At the HSE06 level, MnOsSi4 in P4/mmm shows a bulk elastic modulus of 206 GPa. According to PBEsol, Cs₂TeCl₄I₂ in I4/m, no. 87 has a bulk elastic modulus of 11 GPa. According to r2SCAN, lanthanum manganese cobalt phosphide (LaMnCoP₂) in I4̄m2, no. 119 has a bulk elastic modulus of 129 GPa. At the PET-OMAD-S (machine-learned potential) level, ZnInAsSe in R3m, no. 160 shows a bulk elastic modulus of 56 GPa.